DFT (PBEsol) run on ZrGaInAl (#47) finished: Poisson's ratio (Hill average) = 0.290, longitudinal speed of sound in a polycrystal = 4.862 km/s, transverse speed of sound in a polycrystal = 2.643 km/s, elastic Debye temperature = 331.5 K
BEEF-vdW run on Ga5As4Sb (#160), pressurized to 6 GPa finished: volume = 23.2 Å³/atom
DFT (r2SCAN) run on Na2AsPS4 (P1) finished: lowest optical phonon at the zone centre (negative if imaginary) = 62.20 cm⁻¹, mean electronic relative permittivity = 4.861, long-wavelength refractive index (mean over directions) = 2.205
r²SCAN+D3(BJ) run on c-Zr3N4 (I-43d), +0.5% biaxial strain in the (110) plane finished: theoretical band gap = 0.98 eV [measured: unstrained Zr3N4 (cubic Th3P4 type, I-43d): band gap 1.6 eV (direct; spectroscopy combined with theory, soft X-ray spectroscopy)]
DFT (PBEsol) run on Rb2MgGeO4 (#82) finished: static dielectric constant = 9.5
rVV10 run on HfSeTe (#156), +1% (0001) biaxial strain (remark: without LO-TO splitting) finished: highest zone-center phonon = 187 cm-1
DD-PBE0 run on PbSiO4 (#17) finished: theoretical band gap = 4.45 eV
DFT (PBEsol) run on NaSrSeCl (#160) finished: lowest optical phonon at the zone centre (negative if imaginary) = 101.7 cm⁻¹, mean electronic relative permittivity = 3.811, mean lattice thermal conductivity at 300 K = 2.005 W/(m K), lattice thermal conductivity across the c axis at 300 K = 2.443 W/(m K), lattice thermal conductivity along the c axis at 300 K = 1.130 W/(m K), mean lattice thermal conductivity at 300 K with a single isotope of each element = 2.016 W/(m K)